First-principles data

With r²SCAN, we obtain for Ga on Hf's site near the interface of amorphous HfO2 on amorphous InGaZn4O7 (2.1 Å into the amorphous HfO2 from interface 2, at a site bonded to 8 O) (remark: one site in one model; shallow levels aren't counted) an energetically favored charge state with the Fermi level at the top of the valence band of amorphous InGaZn4O7 of 2 e and a stable charge state with the Fermi level at the conduction band minimum of a-InGaZn4O7 of -1 e.